DFT results

| formula | space group | theory | remark | energy relative to the Fmm2 ordering [meV/atom] |
|---|---|---|---|---|
| Zr4N4AtI3 | No. 38 | SOGGA | doubtful: it includes the strain energy of another functional's geometry | 0.473 |
| Mn3Al3SiGe2 | No. 38 | DFT-PBEsol | - | 0.034 |